First-principles data

At the MS2 level, Li3Y2ScS3Te3 (space group P31m) shows a formation energy referenced to the P3m1 phases of LiYSTe and LiScSTe of 5.078 meV per atom.